## Ra3MnThS6 (R-3c, no. 167)
r2SCAN+rVV10 results
number of electrons in occupied 3d states per Mn atom: 5.3
occupied Mn 3d band center relative to the valence band maximum: -2.60 eV
number of electrons in occupied 6d states per Th atom: 2.4
number of electrons in occupied 5f states per Th atom: 0.7
occupied Th 5f band center relative to the valence band maximum: -1.82 eV
number of electrons in occupied 3p states per S atom: 5.1

## LaAuZn (P6_3/mmc, no. 194)
r2SCAN meta-GGA results
number of electrons in occupied 3d states per Zn atom: 9.9
centroid of the occupied Zn 3d PDOS (E_F = 0): -7.49 eV

## Ti4MnSb2 (I4/mcm, no. 140)
r2SCAN meta-GGA results
number of electrons in occupied 5p states per Sb atom: 3.9
centroid of the occupied Sb 5p PDOS (E_F = 0): -3.22 eV

## Tc2O7 (Pbca)
r2SCAN+rVV10 results
number of electrons in occupied 4d states per Tc atom: 4.2
occupied Tc 4d band center relative to the valence band maximum: -4.37 eV
number of electrons in occupied 2p states per O atom: 4.6
occupied O 2p band center relative to the valence band maximum: -2.14 eV

## Sc4Mg3Ni (P4/mmm)
r2SCAN meta-GGA results
number of electrons in occupied 3d states per Sc atom: 2.0
centroid of the occupied Sc 3d PDOS (E_F = 0): -1.34 eV
number of electrons in occupied 3d states per Ni atom: 8.9
centroid of the occupied Ni 3d PDOS (E_F = 0): -2.19 eV

## BaCuSn4 (Cmcm, no. 63)
r2SCAN meta-GGA results
number of electrons in occupied 5p states per Ba atom: 6.0
centroid of the occupied Ba 5p PDOS (E_F = 0): -13.97 eV
number of electrons in occupied 3d states per Cu atom: 9.7
centroid of the occupied Cu 3d PDOS (E_F = 0): -3.63 eV
number of electrons in occupied 5s states per Sn atom: 1.7
centroid of the occupied Sn 5s PDOS (E_F = 0): -7.00 eV

## Hf3Cu2Al7 (R-3m, no. 166)
r2SCAN meta-GGA results
number of electrons in occupied 5d states per Hf atom: 3.2
centroid of the occupied Hf 5d PDOS (E_F = 0): -2.32 eV
number of electrons in occupied 3d states per Cu atom: 9.7
centroid of the occupied Cu 3d PDOS (E_F = 0): -4.54 eV
number of electrons in occupied 3p states per Al atom: 2.4
centroid of the occupied Al 3p PDOS (E_F = 0): -4.35 eV

## Li4GaOsO6 (C2, no. 5)
r2SCAN meta-GGA results
number of electrons in occupied 4s states per Ga atom: 0.5
occupied Ga 4s band center relative to the valence band maximum: -6.56 eV
number of electrons in occupied 4p states per Ga atom: 0.7
occupied Ga 4p band center relative to the valence band maximum: -5.11 eV
number of electrons in occupied 5d states per Os atom: 5.3
occupied Os 5d band center relative to the valence band maximum: -4.31 eV

## KLi2AcAs2 (P-3m1)
r2SCAN+rVV10 results
number of electrons in occupied 3p states per K atom: 6.0
occupied K 3p band center relative to the valence band maximum: -14.27 eV
number of electrons in occupied 6d states per Ac atom: 2.0
number of electrons in occupied 5f states per Ac atom: 0.4
occupied Ac 5f band center relative to the valence band maximum: -1.93 eV
number of electrons in occupied 4s states per As atom: 1.6

## CeAc2CoO6 (P2_1/c, no. 14)
r2SCAN+U results
number of electrons in occupied 5d states per Ce atom: 1.4
occupied Ce 5d band center relative to the valence band maximum: -3.16 eV
number of electrons in occupied 4f states per Ce atom: 0.9
occupied Ce 4f band center relative to the valence band maximum: -1.69 eV
number of electrons in occupied 3d states per Co atom: 7.1
occupied Co 3d band center relative to the valence band maximum: -2.58 eV

## Ti2Si (P6_3/mmc, no. 194)
r2SCAN meta-GGA results
number of electrons in occupied 3d states per Ti atom: 3.0
centroid of the occupied Ti 3d PDOS (E_F = 0): -1.71 eV
number of electrons in occupied 3p states per Si atom: 3.2
centroid of the occupied Si 3p PDOS (E_F = 0): -3.39 eV

## Cs3AgMg2Br8 (P-3m1)
r2SCAN+rVV10 results
number of electrons in occupied 5p states per Cs atom: 6.0
occupied Cs 5p band center relative to the valence band maximum: -6.85 eV
number of electrons in occupied 4d states per Ag atom: 9.9
occupied Ag 4d band center relative to the valence band maximum: -1.73 eV
number of electrons in occupied 4p states per Br atom: 5.7
occupied Br 4p band center relative to the valence band maximum: -1.41 eV

## Sc12Fe6Al (Im-3, no. 204)
r2SCAN meta-GGA results
number of electrons in occupied 3d states per Sc atom: 1.9
centroid of the occupied Sc 3d PDOS (E_F = 0): -1.41 eV
number of electrons in occupied 3d states per Fe atom: 6.9
centroid of the occupied Fe 3d PDOS (E_F = 0): -2.30 eV
number of electrons in occupied 3p states per Al atom: 3.0
centroid of the occupied Al 3p PDOS (E_F = 0): -1.71 eV

## C13H14BrNO3S (P-1, no. 2)
r2SCAN+rVV10 results
number of electrons in occupied 2p states per N atom: 3.9
occupied N 2p band center relative to the valence band maximum: -7.35 eV
number of electrons in occupied 3p states per S atom: 1.4
occupied S 3p band center relative to the valence band maximum: -6.14 eV
number of electrons in occupied 4p states per Br atom: 5.0
occupied Br 4p band center relative to the valence band maximum: -2.02 eV

## Fe2ZrIn (Pmma, no. 51)
r2SCAN meta-GGA results
number of electrons in occupied 3d states per Fe atom: 6.8
centroid of the occupied Fe 3d PDOS (E_F = 0): -2.51 eV
number of electrons in occupied 4d states per Zr atom: 3.1
centroid of the occupied Zr 4d PDOS (E_F = 0): -2.12 eV
number of electrons in occupied 5s states per In atom: 1.2
centroid of the occupied In 5s PDOS (E_F = 0): -6.38 eV

## TiNi (P-3)
r2SCAN meta-GGA results
number of electrons in occupied 3d states per Ti atom: 3.0
centroid of the occupied Ti 3d PDOS (E_F = 0): -2.14 eV
number of electrons in occupied 3d states per Ni atom: 8.8
centroid of the occupied Ni 3d PDOS (E_F = 0): -2.47 eV

## KReF8 (P4/nmm, no. 129)
r2SCAN meta-GGA results
number of electrons in occupied 3p states per K atom: 6.0
occupied K 3p band center relative to the valence band maximum: -9.27 eV
number of electrons in occupied 5d states per Re atom: 3.4
occupied Re 5d band center relative to the valence band maximum: -5.42 eV
number of electrons in occupied 2p states per F atom: 5.4
occupied F 2p band center relative to the valence band maximum: -2.21 eV

## ScPdGe (P-62m)
r2SCAN meta-GGA results
number of electrons in occupied 4p states per Ge atom: 3.2
centroid of the occupied Ge 4p PDOS (E_F = 0): -3.05 eV

## SrMg2In4 (I4/mmm, no. 139)
r2SCAN meta-GGA results
number of electrons in occupied 5s states per In atom: 1.4
centroid of the occupied In 5s PDOS (E_F = 0): -5.47 eV
number of electrons in occupied 5p states per In atom: 2.6
centroid of the occupied In 5p PDOS (E_F = 0): -2.74 eV

## Ti4AuSiC2 (P-6m2, no. 187)
r2SCAN meta-GGA results
number of electrons in occupied 2p states per C atom: 3.4
centroid of the occupied C 2p PDOS (E_F = 0): -3.46 eV

## Ga5Al (P2_1/m, no. 11)
r2SCAN meta-GGA results
number of electrons in occupied 4s states per Ga atom: 1.1
centroid of the occupied Ga 4s PDOS (E_F = 0): -5.79 eV
number of electrons in occupied 4p states per Ga atom: 1.9
centroid of the occupied Ga 4p PDOS (E_F = 0): -4.20 eV
number of electrons in occupied 3p states per Al atom: 1.8
centroid of the occupied Al 3p PDOS (E_F = 0): -4.44 eV

## KAg3Br6 (Cmmm, no. 65)
r2SCAN+rVV10 results
number of electrons in occupied 3p states per K atom: 6.0
centroid of the occupied K 3p PDOS (E_F = 0): -12.82 eV
number of electrons in occupied 4d states per Ag atom: 9.7
centroid of the occupied Ag 4d PDOS (E_F = 0): -3.41 eV
number of electrons in occupied 4p states per Br atom: 5.5
centroid of the occupied Br 4p PDOS (E_F = 0): -2.42 eV

## CuMnTe3 (P-1)
r2SCAN meta-GGA results
number of electrons in occupied 3d states per Cu atom: 9.7
centroid of the occupied Cu 3d PDOS (E_F = 0): -2.85 eV
number of electrons in occupied 3d states per Mn atom: 5.5
centroid of the occupied Mn 3d PDOS (E_F = 0): -3.30 eV
number of electrons in occupied 5s states per Te atom: 1.9
centroid of the occupied Te 5s PDOS (E_F = 0): -11.36 eV

## CeOs4P12 (Im-3, no. 204)
r2SCAN meta-GGA results
number of electrons in occupied 3p states per P atom: 3.4
occupied P 3p band center relative to the valence band maximum: -4.16 eV